Calculated properties

With transition-state theory on HSE06-D3(BJ)//r2SCAN+rVV10, we obtain for the reaction O-SiH2(NEt2)* + NH2 → O-SiH2(NEtCHMe)* + NH3 (hydrogen abstraction by a radical; following O-H* + SiH2(NEt2)2 → O-SiH2(NEt2)* + HNEt2; the grafted Si is bonded to one O of the surface) on α-cristobalite SiO2(101) with 4.9 single silanols per nm² (1.63 nm² cell) (remark: not checked against measurements; depends by tenths of an eV on whether the radical is hydrogen-bonded; depends on whether the radical takes a hydrogen bond) a log_10 k(100 °C) for barrier crossing by the adsorbed reactant (k in s⁻¹) of 9.2 and a log_10 k(200 °C) for barrier crossing by the adsorbed reactant (k in s⁻¹) of 10.1.